First-principles data

## PbSe3 (P21/m)
r²SCAN+rVV10 shifted to the HSE06 gap results
b-axis refractive index at 589 nm: 3.70
refractive index (589 nm, 30° from c): 3.63
real part of the refractive index at 589 nm with the electric field 14° off the a axis: 4.71

## EuPbTe2 (P4/mmm, No. 123)
r²SCAN+rVV10 shifted to the HSE06 gap results
ordinary refractive index at 589 nm: 3.38
refractive index n in the crystallographic c direction at λ = 589 nm: 3.07

## CaSiN2 (calcium silicon nitride) (P2_1/c, No. 14)
r²SCAN shifted to the HSE06 gap results
refractive index (589 nm, 5° from c): 2.08
refractive index n for 589 nm light polarised nearly normal to the b–c plane: 2.09
b-axis refractive index at 589 nm: 2.10

## C2H8AsNO6 (P2_1/c, No. 14)
r²SCAN+rVV10 shifted to the HSE06 gap results
real part of the refractive index at 589 nm with the electric field 43° off the a axis: 1.58
b-axis refractive index at 589 nm: 1.61
refractive index (589 nm, 41° from c): 1.63

## FeLaBaO4 (I4mm, No. 107)
r²SCAN+U shifted to the HSE06 gap results
ordinary refractive index at 589 nm: 2.20
refractive index n in the crystallographic c direction at λ = 589 nm: 2.24

## USr2K2O6 (C2/m, No. 12)
r²SCAN shifted to the HSE06 gap+SOC results
RI (λ = 589 nm, ⊥ ab plane): 1.72
index of refraction for a-polarized light (589 nm): 1.79
b-axis refractive index at 589 nm: 1.81

## C13H19ClO4 (P21)
r²SCAN+rVV10 shifted to the HSE06 gap results
refractive index (589 nm, 25° from c): 1.59
real part of the refractive index at 589 nm with the electric field 24° off the a axis: 1.62
b-axis refractive index at 589 nm: 1.66

## InGa2CrSe6 (C2/c)
r²SCAN shifted to the HSE06 gap results
real part of the refractive index at 589 nm with the electric field 4° off the a axis: 3.41
refractive index n at 16° from [010] (λ = 589 nm): 3.49
refractive index (589 nm, 18° from c): 3.56

## AgS2O6F2 (P21/c)
r²SCAN shifted to the HSE06 gap results
refractive index at 589 nm normal to the bc plane: 1.83
b-axis refractive index at 589 nm: 2.02
refractive index n in the crystallographic c direction at λ = 589 nm: 2.12

## CsSmSiS4 (P212121)
r²SCAN+rVV10 shifted to the HSE06 gap results
index of refraction for a-polarized light (589 nm): 2.26
b-axis refractive index at 589 nm: 2.22
refractive index n in the crystallographic c direction at λ = 589 nm: 2.19

## Y2SrSe4 (Cmcm, No. 63)
r²SCAN+rVV10 shifted to the HSE06 gap results
index of refraction for a-polarized light (589 nm): 2.71
b-axis refractive index at 589 nm: 2.68
refractive index n in the crystallographic c direction at λ = 589 nm: 2.64

## Bi2AcO4At (P4/mmm, No. 123)
r²SCAN shifted to the HSE06 gap results
ordinary refractive index at 589 nm: 2.78
refractive index n in the crystallographic c direction at λ = 589 nm: 2.58

## C22H14N4O4 (P-1, No. 2)
r²SCAN+rVV10 shifted to the HSE06 gap results
real part of the refractive index at 589 nm with the electric field 42° off the a axis: 1.56
refractive index (589 nm, 27° from c): 2.42
refractive index n at 37° from [010] (λ = 589 nm): 3.70

## Ag3RbGeS4 (P2_1/m, No. 11)
r²SCAN+rVV10 shifted to the HSE06 gap results
refractive index (589 nm, 4° from c): 2.40
b-axis refractive index at 589 nm: 2.45
refractive index n for 589 nm light polarised nearly normal to the b–c plane: 2.53

## Nb3PuK2O12 (R-3m, No. 166)
r²SCAN shifted to the HSE06 gap results
ordinary refractive index at 589 nm: 2.35
refractive index n in the crystallographic c direction at λ = 589 nm: 2.34

## Ti2Ga2La8O19 (Pm, No. 6)
r²SCAN shifted to the HSE06 gap results
real part of the refractive index at 589 nm with the electric field 29° off the a axis: 2.00
b-axis refractive index at 589 nm: 2.01
refractive index (589 nm, 28° from c): 2.01